First-principles data

Ag2 Ca2 In1 (C2/c) was studied in r²SCAN, where its permittivity at 633 nm (ε1) equals -12 and its permittivity at 633 nm (ε2) equals 12.
Ba2 Bi5 Zn1 (I4mm) was studied in r2SCAN+rVV10, where its quadrupole coupling size (Zn) equals 18.8 MHz and its highest NQR line (Zn) equals 5.65 MHz.
Within r²SCAN, Ba2Pd4AuGe3 (P-4m2) is found to have a plasma frequency of 4.21 eV, a rms Fermi velocity of 5.48 ×10⁵ m/s, a resistivity times mean free path of 15.9 ×10⁻¹⁶ Ω m², a lowest plasma frequency of 2.68 eV, a highest plasma frequency of 4.80 eV and a resistivity times mean free path along best axis of 12.3 ×10⁻¹⁶ Ω m².
Within HSE, F1 O1 V1 (C2) is found to have a theoretical band gap of 2.2 eV.
Within r2SCAN+rVV10, As1 Bi2 Se1 Y4 (P2/m) is found to have a plasma frequency of 3.49 eV, a rms Fermi velocity of 7.07 ×10⁵ m/s, a resistivity times mean free path of 28.8 ×10⁻¹⁶ Ω m², a lowest plasma frequency of 3.35 eV, a highest plasma frequency of 3.58 eV and a resistivity times mean free path along best axis of 27.7 ×10⁻¹⁶ Ω m².
Within r²SCAN, Cu12 Ge1 Si3 (P4/mmm) is found to have an elastic constant (C11) of 217 GPa, an elastic constant (C12) of 130 GPa, an elastic constant (C13) of 128 GPa, an elastic constant (C33) of 215 GPa, an elastic constant (C44) of 77.1 GPa and an elastic constant (C66) of 79.3 GPa.
Ba2NdCu2NbO8 (P4/mmm) was studied in r²SCAN, where its net moment without 4f moments equals 0.00 μB per formula unit.
Within r²SCAN, Al1 Nb2 Sb3 (P-4m2) is found to have a states at Fermi level with spin-orbit coupling of 0.19 per eV per atom.